r2SCAN+rVV10 run on BaTiO3 (perovskite, 8 f.u. cell, 4 Bi in place of Ba, 4 Sc in place of Ti), one SQS supercell, zero stress, Cc symmetry, apc ≤ bpc ≤ cpc (remark: not checked against measurements) finished: lattice parameter a = 4.003 Å, b-axis length = 4.003 Å, unit cell parameter c = 4.199 Å, cell volume per formula unit = 67.28 Å³, average bond angle at anions shared by neighboring octahedra = 163.4 deg, largest deviation of α, β or γ from 90° = 0.5 deg